Compound & Space group & Case & Method & Result \\
\hline
Rb2IrF6 & P-3m1 & - & HSE06 & largest spin moment on one atom 0.563 μB \\
Fe9CoPd2 & P4/mmm & +1.5% isotropic strain within the (001) plane & AM05 & net moment 2.24 μB/atom \\
YRu4Al8 & I4/mmm & - & PET-OMat-S (machine-learned potential) & energy of formation -0.54 eV/atom \\
TaNb2P3 & Cm & - & PET-OMat-S+D3(BJ) (machine-learned potential) & volume 15.6 Å³/atom \\